DFT results

Sr<sub>2</sub>ZrSnO<sub>6</sub> (space group Pm); DFT-r2SCAN; mean Sn-site bond distance (CN = 5) 2.040 Å
Na2SnO3 (space group C2/c); DFT-r2SCAN; mean Sn-site bond distance (CN = 5) 2.045 Å